Calculated properties

Q: What does scalar-relativistic CCSD(T) give for an isolated neutral Ca–Bi atom pair (energies in the center-of-mass system, collision at zero impact parameter, lowest state found) (remark: not checked against measurements; lacks spin-orbit coupling, which matters here; less sure, as one determinant describes the pair poorly)?
A: The distance of closest approach (at 1 eV) is 2.387 Å.

Task: estimate the scalar-relativistic CCSD(T) result for an isolated pair of neutral B and O atoms (lowest electronic state found, head-on collision, by centre-of-mass energy) (remark: not checked against measurements).
Answer: distance of closest approach (at 1000 eV) 0.1995 Å and distance of closest approach (at 3000 eV) 0.1054 Å

Task: estimate the scalar-relativistic CCSD(T) result for an isolated neutral Cu–Tc atom pair (energies in the center-of-mass system, collision at zero impact parameter, lowest state found) (remark: not checked against measurements; less sure, as one determinant describes the pair poorly).
Answer: distance of closest approach (at 10 eV) 1.538 Å, distance of closest approach (at 30 eV) 1.298 Å, distance of closest approach (at 100 eV) 1.038 Å and distance of closest approach (at 300 eV) 0.814 Å

Task: estimate the scalar-relativistic Hartree-Fock result for an isolated pair of neutral Ta and Bi atoms (lowest electronic state found, head-on collision, by centre-of-mass energy) (remark: not checked against measurements; lacks spin-orbit coupling, which matters here).
Answer: distance of closest approach (at 1 eV) 2.316 Å, distance of closest approach (at 3 eV) 2.160 Å, distance of closest approach (at 10 eV) 1.905 Å, distance of closest approach (at 30 eV) 1.627 Å and distance of closest approach (at 100 eV) 1.313 Å

Task: estimate the scalar-relativistic r2SCAN result for an isolated neutral Ar–Cu atom pair (energies in the center-of-mass system, collision at zero impact parameter, lowest state found) (remark: not checked against measurements).
Answer: distance of closest approach (at 1 eV) 1.906 Å, distance of closest approach (at 3 eV) 1.680 Å, distance of closest approach (at 10 eV) 1.430 Å, distance of closest approach (at 30 eV) 1.191 Å, distance of closest approach (at 100 eV) 0.917 Å and distance of closest approach (at 300 eV) 0.700 Å

Task: estimate the scalar-relativistic MP2 result for an isolated neutral Be–Ne atom pair (energies in the center-of-mass system, collision at zero impact parameter, lowest state found) (remark: not checked against measurements).
Answer: distance of closest approach (at 1000 eV) 0.1995 Å and distance of closest approach (at 3000 eV) 0.1052 Å

Task: estimate the scalar-relativistic MP2 result for an isolated neutral Ti–Pd atom pair (energies in the center-of-mass system, collision at zero impact parameter, lowest state found) (remark: not checked against measurements).
Answer: distance of closest approach (at 1 eV) 1.633 Å, distance of closest approach (at 3 eV) 1.566 Å, distance of closest approach (at 30 eV) 1.255 Å, distance of closest approach (at 100 eV) 1.021 Å, distance of closest approach (at 300 eV) 0.806 Å and distance of closest approach (at 1000 eV) 0.595 Å

Task: estimate the scalar-relativistic Hartree-Fock result for an isolated neutral C–Se atom pair (energies in the center-of-mass system, collision at zero impact parameter, lowest state found) (remark: not checked against measurements).
Answer: distance of closest approach (at 1 eV) 1.341 Å, distance of closest approach (at 3 eV) 1.299 Å, distance of closest approach (at 10 eV) 1.187 Å, distance of closest approach (at 30 eV) 1.027 Å, distance of closest approach (at 100 eV) 0.796 Å and distance of closest approach (at 300 eV) 0.568 Å